Q: What does HSE06 on r²SCAN geometries give for an O atom (neighbours Ga at 1.85 Å (which has 4 O), Zn at 1.91 Å (3 O), Zn at 2.06 Å (4 O), Zn at 2.08 Å (3 O); 3.04 Å from the defect) at an O vacancy (charge 0; the missing O was bonded to 1 Ga and 3 Zn; nearest metals Ga at 1.6 Å, Zn at 1.7 Å, Zn at 2.5 Å, Zn at 2.6 Å and Zn at 3.7 Å) in amorphous InGaZnO4 of low density (5.24 g/cm³) (remark: such values missed their lab check; a learned potential made the glass)?
A: The nuclear quadrupole coupling constant C_Q of ¹⁷O is 2.52 MHz and the η_Q is 0.77.